Formula	Symmetry	Method	Density of states within about 0.2 eV of the Fermi energy [states/eV per atom]
V$_4$C$_3$N	Pm$\bar{3}$m, no. 221	LDA	0.560